DFT results

HSE gives a Si atom (bonded to 1 H at 1.46 Å and 3 O at 1.60 to 1.63 Å; 4.3 Å into the amorphous SiO2 from the interface) in a stack of SiO2 on Si0.75Ge0.25(110) pseudomorphic to Si (remark: one small model of the interface) a ground-state intrinsic atomic orbital (IAO) charge on the silicon atom of 1.58 e.

HSE gives a Si atom (bonded to 4 O at 1.61 to 1.65 Å; 4.3 Å into the amorphous SiO2 from the interface) in a stack of SiO2/4H-SiC(1-100) interface (remark: one small model of the interface) a ground-state intrinsic atomic orbital (IAO) charge on the silicon atom of 1.84 e.

HSE predicts that a Si atom (bonded to 3 O at 1.61 to 1.64 Å; 0.0 Å from the defect's centre; 4.8 Å into the amorphous SiO2 from the interface) at a Si dangling bond (backed by three O) (charge 0; spin moment 1 μB; 4.8 Å into the amorphous SiO2 from the interface) in a stack of SiO2 on (111) silicon (remark: one small model of the interface) has a ground-state intrinsic atomic orbital (IAO) charge on the silicon atom of 1.40 e.

HSE gives a Si atom (bonded to 3 Si at 2.32 to 2.37 Å; 0.0 Å from the defect's centre; 0.7 Å into the Si from the interface) at a Si dangling bond (backed by three Si) (charge 0; spin moment 1 μB; 0.7 Å into the Si from the interface) in a stack of HfSiO4 on (001) silicon (remark: one small model of the interface) a ground-state intrinsic atomic orbital (IAO) charge on the silicon atom of -0.03 e.